First-principles data

r2SCAN+rVV10 predicts that a parallel bilayer of SnS2 on HfS2 with its upper layer shifted 5/12 of the cell's long diagonal from AbC CaB stacking (sites lettered from the bottom, anions in capitals, strained to a common lattice, AbC AbC is at 1/3) (remark: not checked against measurements) has a stacking energy relative to AbC AbC of 9.59 meV per unit cell, an interlayer separation measured between the facing planes of atoms of 3.113 Å and an electrostatic potential jump from the vacuum below to the vacuum above of -7.3 mV.

r2SCAN meta-GGA gives HfO₂:(Al,F) in the polar Pca2₁ phase, 6.25% cation-site Al and 3.12% anion-site F (zero stress, single Hf₃₀Al₂O₆₂F₂ SQS cell, homogeneous polarization switching with polar and spacer layers interchanged) (remark: the same calculation in r2SCAN+rVV10 missed its lab check; real films switch at far lower fields) a forward intrinsic coercive field (maximum-slope estimate from the switching path) of 15.5 MV/cm and a theoretical intrinsic coercivity from the steepest slope of the polarization-reversal path, backward of 15.9 MV/cm.

r2SCAN-D4//ωB97X-D3(BJ) gives the gas-phase dissociative ionization e⁻ + Te(NH2)(NEtMe) → Te(NEtMe)⁺ + NH2 + 2 e⁻ (remark: not checked against measurements; a ground state's spin is unsure) a thermochemical reaction threshold ΔE(0 K) of 9.31 eV.

LAK on r2SCAN geometries gives a Zn atom (bonded to 4 O; 2.84 Å from the defect) at interstitial H (charge -1; as a hydroxyl; nearest metals Zn at 2.5 Å, Ga at 2.5 Å, In at 2.8 Å, Zn at 2.8 Å and In at 3.0 Å) in a-InGaZnO (In:Ga:Zn = 2:2:1) (remark: such values missed their lab check; a learned potential made the glass; metals trap two of the electrons, and in HSE06 such forms are almost never as stable as charge +1) a QCC C_Q for Zn-67 of 21.2 MHz.

r2SCAN on HSE06 geometries predicts that a substitutional Mg atom in cubic diamond (carbon) (charge +1, spin 3/2, about Td symmetry, nucleus: Mg with 12 C at 1.87 to 2.56 Å, part of the defect, 1.87 Å from the atom with the most spin) (remark: the isotropic part lacks core polarization) has an A_iso(²⁵Mg) of 9.04 MHz and a magnesium-25 anisotropic HFCC b defined by A∥ = a_iso + 2b of 0.00 MHz.

scalar-relativistic LDA predicts that a pair of neutral P and Fe atoms in vacuum (spin-polarized (unrestricted), lowest state found) (remark: unlike r2SCAN's) has an excess of α over β electrons at an interatomic distance of 1.2 Å of 1, an excess of α over β electrons at an interatomic distance of 1.8 Å of 1 and an excess of α over β electrons at an interatomic distance of 2 Å of 3.

ωB97M-V//r2SCAN+rVV10 gives the reaction SiH2Cl* → SiH* + HCl(g) (elimination from an adsorbed fragment; the group's Cl leaves with one of its own H atoms) at two bonded surface atoms (Ge-SiH2Cl and Ge-H) on Si(110) surface with its remaining dangling bonds terminated by H (cell cross-section 1.25 nm² parallel to the surface) (remark: not checked against measurements) a barrier height of 3.10 eV, an activation energy of the reverse reaction starting from the adsorbed products of 0.23 eV and a maximum uphill energy along the full pathway through desorption, from any state to any later one of 3.10 eV.

ωB97M-V//ωB97X-D3(BJ) gives the gas-phase ion-pair formation e⁻ + HfCp(OMe)3 → Hf(OMe)3⁺ + Cp⁻ + e⁻ (remark: not checked against measurements) a thermochemical reaction threshold ΔE(0 K) of 8.38 eV.

r2SCAN meta-GGA predicts that CdTe (cadmium(II) telluride) [F4̄3m] (tensile axis ∥ [110], all other σ_ij = 0) (remark: on a k-mesh that may miss the band edges) has a calculated band gap at 12.5% tensile strain of 0.93 eV, a calculated band gap at 15% tensile strain of 0.91 eV, a calculated band gap at 17.5% tensile strain of 0.90 eV, a calculated band gap at 20% tensile strain of 0.90 eV, a calculated band gap at 22.5% tensile strain of 0.86 eV and a calculated band gap at 23.8% tensile strain of 0.75 eV.

DFT (PBEsol) predicts that WSi₂ (tungsten silicide) [I4/mmm] (C11b structure, uniaxial compression along [110], all other stress components relaxed) has a true compressive stress at 12% compression of 74.0 GPa and a true compressive stress at 14% compression of 86.1 GPa.

r2SCAN-D4//rev-vdW-DF2 predicts that solid Zr(C5H5)2(CH6B)2 (CH6B has SMILES [BH3-]C) (molecular crystal, space group Pna21, 4 formula units per primitive cell) (remark: the same calculation in rev-vdW-DF2 missed its lab check on differences between like compounds) has an electronic energy change on sublimation (no vibrational terms) of 103.4 kJ mol⁻¹, an enthalpy of sublimation at 298 K, estimated as the static sublimation energy minus 2RT of 98.4 kJ mol⁻¹ and a D4 dispersion contribution to the static sublimation energy of 60.1 kJ mol⁻¹.

LAK on r2SCAN geometries gives a Zn atom (bonded to 4 O; 3.87 Å from the defect) at an O vacancy holding two H (charge +2; as one H on metal and a hydroxyl; the missing O was bonded to 1 Ga and 3 Zn; nearest metals Ga at 1.7 Å, Zn at 2.0 Å, Zn at 2.1 Å, Zn at 2.4 Å and Ga at 3.3 Å) in amorphous In-Ga-Zn oxide (In:Ga:Zn = 1:3:6) (remark: such values missed their lab check; a learned potential made the glass; includes a lasting rearrangement of the glass) a QCC C_Q for Zn-67 of -26.1 MHz.

PBE0-D3(BJ)//ωB97X-D3(BJ) gives the gas-phase DEA reaction WCl₅(OH₂) + e⁻ → WCl₄(OH₂) + Cl⁻ (remark: not checked against measurements) a thermochemical reaction threshold ΔE(0 K) of -0.81 eV.

rev-vdW-DF2 gives BH2OC(CF3)(CHC(CF3)(O)) adsorbed on Rh(211) (remark: this method missed its lab check on binding energies) a harmonic Gibbs free energy of adsorption at 10 Pa and 200 °C of -1.60 eV, a harmonic Gibbs free energy of adsorption at 10 Pa and 300 °C of -1.30 eV and a harmonic Gibbs free energy of adsorption at 10 Pa and 400 °C of -1.00 eV.

rev-vdW-DF2 gives the reaction CH* → C* + H* on Si-terminated ZrSi2(021) (axes c < a < b) (remark: not checked against measurements) an energy of reaction with all species adsorbed separately of 0.10 eV.

DD-r2SCAN + one-dimensional multiphonon theory with HSE06 coupling gives a Si monovacancy neighboring an O substitutional on C in 4H-carborundum [P6₃mc] (hk configuration, C(h) and Si(k) sites, total magnetic moment 1 μ_B for q = +1 and 2 μ_B for q = 0) (remark: may be a broken-symmetry spin state; other routes probably dominate; such values missed their lab check badly, and real capture can be far faster) a direct NMP hole capture cross section, 300 K, charge state 0 of 1.2e-20 cm².

r2SCAN + one-dimensional multiphonon theory with HSE06 coupling gives a N interstitial in monoclinic gallium sesquioxide (total magnetization (μB): 1 for q = 0, 0 for q = -1, metastable minimum for q = 0) (remark: the carrier changes its orbital on the way; such values missed their lab check badly, and real capture can be far faster) a direct multiphonon-emission cross section for conduction-band electron capture at 300 K, q = 0 of 1.2e-16 cm².

B2GP-PLYP-D3(BJ)//ωB97X-D3(BJ) predicts that the dissociative (e,2e) reaction of gas-phase CFCl leading to neutral CF and the Cl⁺ ion (remark: this method's mean absolute error is over its lab check's limit) has a thermochemical reaction threshold ΔE(0 K) of 16.17 eV.

transition-state theory on rev-vdW-DF2//r2SCAN+rVV10 predicts that methoxo(methyl)bis(methylcyclopentadienyl)hafnium adsorbed on a full inhibitor layer of (dimethylamino)trimethylsilane (bound by SiMe3(NMe2) → SiC5H14N* + ½ H2; 2.0 per nm²), less one molecule per cell, on bare W(110) (1.48 nm² cell, gas at 10 Pa) (remark: not checked against measurements; with estimated vibrations) has a log10 θ_eq of the intact molecule at 250 °C, neglecting reactions of -1.1.

r2SCAN-D4/SMD//B3LYP-D4 with no outer waters gives the aqueous conversion of [Co(HO2)(OH)(H2O)4] (octahedral, quartet, ligand bound by 1 O, protonated at O) to [Co(HO2)(OH)(H2O)3] (trigonal bipyramidal, quartet, ligand bound by 1 O, protonated at O) (balanced by liquid water; ligand, in any protonation state: peroxide) (remark: not checked against measurements) a standard Gibbs energy difference (products − reactants) at 25 °C of -9.0 kJ mol⁻¹.

dielectric-dependent r2SCAN hybrid on r2SCAN geometries predicts that the basal Shockley partial with an angle of 30° between its Burgers vector and line direction in AlN (aluminium nitride) [P6₃mc] (Burgers vector 1/3⟨1-100⟩, line along ⟨11-20⟩, glide plane (0001), core structure: Al core: glide set, with its core atoms paired along the line; N core: glide set, unreconstructed, dipole array with cores 14 Å apart) (remark: the same calculation in HSE06 missed its lab check; the cell has little or no gap, so it may not be converged) has a highest occupied level relative to the bulk VBM, over both cores (bulk band gap 6.64 eV) of 2.01 eV and a lowest unoccupied level relative to the bulk VBM (over both cores, bulk band gap 6.64 eV) of 3.33 eV.

r2SCAN meta-GGA gives a Zn atom (bonded to 4 O; 3.79 Å from the defect) at interstitial H (charge +1; as a hydroxyl; nearest metals Zn at 2.2 Å, Ga at 2.4 Å, Zn at 2.6 Å, Zn at 2.7 Å and In at 2.7 Å) in amorphous InGaZnO4 (cooled at 270 K/ps) (remark: not checked against measurements; a learned potential made the glass; without the cell's charged background, about 0.2 eV higher per unit of positive charge; with the core hole its sign may differ) an initial-state Zn 1s binding energy relative to the average for zinc in the defect-free film of -0.36 eV and a Zn 1s binding energy shift without final-state effects, relative to the same atom in the absence of the defect of 0.04 eV.

RPBE gives Ta self-diffusion in bulk bcc Ta (remark: the same calculation in r2SCAN missed its lab check) a Ta monovacancy formation energy of 2.85 eV and an energy required to form a Ta self-interstitial of 4.86 eV.

HSE06 ΔSCF on r2SCAN+rVV10 geometries predicts that a Xe atom (no bond to the surface) of reacted XeF2 (split into Xe (with no bond to the surface) and 2 × F (on Ge)) on bare Ge(100), with buckled dimers (p(2×2)) (coverage 0.78 per nm²) (remark: not checked against measurements; other products may be lower) has an E_B(Xe 3d5/2) − E_B(Xe 3d5/2 of Xe bonded to 2 F in gas-phase XeF₂) of -4.67 eV.